First-principles data

TiSiC2 in P63mc by rMS-RPBEl => mean atomic volume 11.9 Å³/atom